Compound; Symmetry; Method; Shear modulus G [GPa]; Young's modulus [GPa]
HfMgBr6; P-31c; r2SCAN+rVV10; 10; 25